Crystal & Space group & System & Functional & Calculated band gap [eV] \\
\hline
AlNbO$_{4}$ (aluminum niobate) & Cmmm & uniaxial ε_[100] = +3%, ε$_{⊥}$ = 0 & DFT-HSE06 & 2.95 \\
Mg2Zn2S3Se & Pm & +1.6% uniaxial strain along [010], other dimensions held & DFT-HSE06 & 3.37 \\